TaCl5 (C2/m) by r²SCAN+D4 -> formation energy from the elements -1.6 eV/atom; vs measured: formation enthalpy -857 kJ/mol, or -1.48 eV/atom (298 K)